Simulation summary

α-cristobalite SiO2(101) surface with 4.9 single silanols/nm², etch step (*O)2SnF2 + HF(g) + H2O(g) → (*O)SnF3···*OH + H2O(g) (HF adding across the Sn-O back bond, with H2O as the proton's relay; once the site has reacted with 1 HF; Sn in place of the reacting Si atom; the site also has a dative bond to *OH), simulation cell of 1.63 nm² by RPBE//r2SCAN+rVV10 (remark: not checked against measurements) => co-adsorption energy of both molecules before reaction (negative if bound) -0.79 eV
amorphous Si3N4 surface terminated with 4.3 NH2 and 4.3 NH per nm², etch step (*N)2SiF2 + HF(g) + NH3(g) → (*N)SiF3 + *NH + NH3(g) (HF breaking the Si-N back bond, with NH3 as the proton's relay; once the site has reacted with 1 HF), Si site with initial bond lengths Si-F 1.59, 1.60 Å and Si-N 1.71, 1.73 Å, breaking the 1.71 Å bond, 1.16 nm² cell by RPBE//r2SCAN+rVV10 (remark: not checked against measurements; one patch of a glass that a learned potential made; one site of one small amorphous model; the surface is metastable, as it has a lower form) => co-adsorption energy of both molecules before reaction (negative if bound) -0.46 eV, reaction energy (from the separated reactants to the separated products, at the best site found) -1.25 eV